First-principles data

an O vacancy near the interface of amorphous Al2O3 on β-Ga2O3(-201), 3.1 Å into the amorphous Al2O3 from interface 1, at a site bonded to 3 Al by TASK (remark: one site in one model; one charge is only metastable; a lower structure may be missing; the same calculation in HSE06 missed its lab check) => thermodynamic transition level ε(+2/+1) relative to the β-Ga2O3 VBM 4.63 eV